Simulation summary

TlInUCl6 (P-31c) was studied in r2SCAN+U, where its hole mass (in the ab plane) equals 1.2 m_e and its hole mass (along c) equals 3.1 m_e.